formula, case, theory, remark, initial-state O 1s binding-energy shift (relative to its element's mean in the defect-free film) [eV], initial-state O 1s binding-energy shift (relative to the same atom without the defect) [eV]
amorphous InGaZnO4 of low density (4.75 g/cm³), "O atom (bonded to 1 In and 2 Ga; 3.92 Å from the defect) at interstitial H (charge -1; as a hydroxyl; nearest metals In at 2.7 Å, In at 2.8 Å, In at 2.8 Å, Ga at 2.8 Å and Ga at 2.9 Å)", r²SCAN, "not checked against measurements; a learned potential made the glass; it may ionize in a larger cell; metals trap two of the electrons, and in HSE06 such forms are almost never as stable as charge +1; includes a lasting rearrangement of the glass; without the cell's charged background, about 0.2 eV higher per unit of positive charge; with the core hole its sign may differ", -0.29, -0.18